First-principles data

When a nearest-neighbor In_Ge–C_Ge pair in Ge (trigonal C_3v center with net charge -1, cell parameters taken from experiment) is calculated with r2SCAN, the mean distance from C to 3 Ge neighbours (for the defect's C, 64-site cell, one k-point) is 2.063 Å and the net spin moment is 0 μB.